Computed values

Compound	Method	Remark	Result
Si-C-N glass (20 at.% C and 6 at.% N, balance Si, density 2.515 g/cm³)	r²SCAN+rVV10	a learned potential made the glass; this method failed its lab check; its conductivities tend to be low	harmonic (Allen-Feldman) thermal conductivity at 600 K 0.863 W/m-K
amorphous Si64Mg36 oxynitride with 29% N	r²SCAN+rVV10	a learned potential made the glass; this method failed its lab check; its conductivities tend to be low	harmonic (Allen-Feldman) thermal conductivity at 600 K 1.37 W/m-K
Se₀.₅₅Te₀.₂₂In₀.₁₆As₀.₀₇ glass	r²SCAN+rVV10	a learned potential made the glass; this method failed its lab check; its conductivities tend to be low	harmonic (Allen-Feldman) thermal conductivity at 100 K 0.139 W/m-K; harmonic (Allen-Feldman) thermal conductivity at 150 K 0.146 W/m-K; harmonic (Allen-Feldman) thermal conductivity at 200 K 0.149 W/m-K; harmonic (Allen-Feldman) thermal conductivity at 250 K 0.150 W/m-K; harmonic (Allen-Feldman) thermal conductivity at 400 K 0.152 W/m-K; harmonic (Allen-Feldman) thermal conductivity at 500 K 0.152 W/m-K
amorphous As13Se58S29	r²SCAN+rVV10	a learned potential made the glass; this method failed its lab check; its conductivities tend to be low	harmonic (Allen-Feldman) thermal conductivity at 600 K 0.132 W/m-K
amorphous Hf54Y24Al11Ti11 oxide	r²SCAN+rVV10	a learned potential made the glass; this method failed its lab check; its conductivities tend to be low	harmonic (Allen-Feldman) thermal conductivity at 600 K 1.00 W/m-K
Al₀.₇₃Si₀.₂₇O₁.₆₄ glass	r²SCAN+rVV10	a learned potential made the glass; this method failed its lab check; its conductivities tend to be low	harmonic (Allen-Feldman) thermal conductivity at 100 K 0.491 W/m-K; harmonic (Allen-Feldman) thermal conductivity at 150 K 0.760 W/m-K; harmonic (Allen-Feldman) thermal conductivity at 200 K 0.966 W/m-K; harmonic (Allen-Feldman) thermal conductivity at 250 K 1.12 W/m-K; harmonic (Allen-Feldman) thermal conductivity at 400 K 1.38 W/m-K; harmonic (Allen-Feldman) thermal conductivity at 500 K 1.46 W/m-K
amorphous Hf87Si13 oxynitride with 31% N	r²SCAN+rVV10	a learned potential made the glass; this method failed its lab check; its conductivities tend to be low	harmonic (Allen-Feldman) thermal conductivity at 100 K 0.386 W/m-K; harmonic (Allen-Feldman) thermal conductivity at 150 K 0.529 W/m-K; harmonic (Allen-Feldman) thermal conductivity at 200 K 0.642 W/m-K; harmonic (Allen-Feldman) thermal conductivity at 250 K 0.727 W/m-K; harmonic (Allen-Feldman) thermal conductivity at 400 K 0.869 W/m-K; harmonic (Allen-Feldman) thermal conductivity at 500 K 0.914 W/m-K
Hf₀.₃₆Ta₀.₂₉Al₀.₁₈Zr₀.₁₇O₂.₀₆ glass	r²SCAN+rVV10	a learned potential made the glass; this method failed its lab check; its conductivities tend to be low	harmonic (Allen-Feldman) thermal conductivity at 600 K 0.991 W/m-K